compound & case & theory & remark & distance from the attacked Si to the leaving N [Å] & distance from the attacked Si to the molecule's S [Å] & distance from the molecule's S to the transferred H [Å] & distance from the leaving N to the transferred H [Å] \\
\hline
non-crystalline SiOCN with 11 atom % H (represented by Si$_{40}$O$_{40}$N$_{18}$C$_{10}$H$_{14}$) & reaction Si-N + H2S → Si-SH + H-N of one molecule with one Si-N bond, at one 1.74 Å bond picked as typical, with the attacked Si bonded to 3 O and 1 N, and the leaving N to 1 H and 2 Si at angles of 107° and 139° to the bond, in the product & r2SCAN+rVV10 & the glass is a bond-switching model; the attacked bond doesn't fully break & 2.07 & 2.23 & 2.72 & 1.03 \\